r²SCAN with HSE06 band edges run on CuMg2GaSe4 [I-42m], Ga on Mg's site (remark: further charges may be stable) finished: unpaired-spin count for q = +1 = 0.00, unpaired-spin count for q = 0 = 1
r²SCAN+rVV10 with HSE06 band edges run on triclinic niobium selenide Nb2Se9 [P-1], H in an interstitial position finished: unpaired-spin count for q = 0 = 1, unpaired-spin count for q = -1 = 0.00
r²SCAN with HSE06 band edges run on Ba2CaC6O6N6 [R-3], Mn on Ca's site (remark: further charges may be stable) finished: unpaired-spin count for q = +2 = 3, unpaired-spin count for q = +1 = 4, unpaired-spin count for q = 0 = 5
r²SCAN with HSE06 band edges run on 24R-SiC [R3m], B on C's site, site 3a at 0 0 0.24 finished: unpaired-spin count for q = +1 = 0.00, unpaired-spin count for q = 0 = 1, unpaired-spin count for q = -1 = 0.00
r²SCAN with HSE06 band edges run on orthorhombic lutetium molybdate, vacant O site, crystallographic site 8d, x/a = 0.24, y/b = 0.32, z/c = 0.48 finished: unpaired-spin count for q = +2 = 0.00, unpaired-spin count for q = +1 = 1, unpaired-spin count for q = 0 = 0.00
r²SCAN+rVV10 with HSE06 band edges run on anti-K2NiF4-type Ca4OSb2, Sb on the O site (remark: further charges may be stable) finished: unpaired-spin count for q = +3 = 0.00, unpaired-spin count for q = +2 = 1, unpaired-spin count for q = -1 = 0.00
r²SCAN with HSE06 band edges run on 15R-ZnS [R3m], Cu on Zn's site, site 3a at 0 0 0 (remark: further charges may be stable) finished: unpaired-spin count for q = 0 = 1, unpaired-spin count for q = -1 = 0.00
r²SCAN with HSE06 band edges run on triclinic Ge2MgO5 [P-1], Cr at the Mg position (remark: further charges may be stable) finished: unpaired-spin count for q = +3 = 1, unpaired-spin count for q = +2 = 2, unpaired-spin count for q = +1 = 3, unpaired-spin count for q = 0 = 4
r²SCAN with HSE06 band edges run on Mg3BN3 [P63/mmc], N vacancy, site 2c at 1/3 2/3 0.25 (remark: further charges may be stable) finished: unpaired-spin count for q = +2 = 1, unpaired-spin count for q = +1 = 0.00
r²SCAN+rVV10 with HSE06 band edges run on PtO2 [P63mc], V on Pt's site finished: unpaired-spin count for q = +1 = 0.00, unpaired-spin count for q = 0 = 1, unpaired-spin count for q = -1 = 2
r²SCAN with HSE06 band edges run on tetragonal copper indium aluminum selenide Cu2InAlSe4 [I-42m], F at the Se position finished: unpaired-spin count for q = +1 = 0.00, unpaired-spin count for q = 0 = 1, unpaired-spin count for q = -1 = 0.00
r²SCAN with HSE06 band edges run on HgPbP14 [Pnma], Ge on P's site, site 4c at 0.09 0.25 0.39 (remark: further charges may be stable) finished: unpaired-spin count for q = 0 = 1, unpaired-spin count for q = -1 = 0.00
r²SCAN with HSE06 band edges run on monoclinic barium lanthanum tantalum oxide Ba2LaTaO6 [C2/m], vacant Ba site (remark: further charges may be stable) finished: unpaired-spin count for q = +2 = 0.00, unpaired-spin count for q = -1 = 1, unpaired-spin count for q = -2 = 0.00
r²SCAN+rVV10 with HSE06 band edges run on tetragonal cadmium telluromolybdate [P-421m], N at the O position, site multiplicity 4, Wyckoff letter e, coordinates 0.28 0.78 0.79 (remark: further charges may be stable) finished: unpaired-spin count for q = +3 = 2, unpaired-spin count for q = 0 = 1, unpaired-spin count for q = -1 = 0.00
r²SCAN with HSE06 band edges run on LaRhO3 [Pnma], F on O's site, site 8d at 0.2 0.55 0.7 (remark: further charges may be stable) finished: unpaired-spin count for q = +1 = 0.00, unpaired-spin count for q = 0 = 1
r²SCAN with HSE06 band edges run on orthorhombic osmium sesquisilicide [Pbcn], N at the Si position, crystallographic site 8d, x/a = 0.13, y/b = 0.4, z/c = 0.4 (remark: further charges may be stable) finished: unpaired-spin count for q = +1 = 0.00, unpaired-spin count for q = 0 = 1, unpaired-spin count for q = -1 = 0.00, unpaired-spin count for q = -3 = 0.00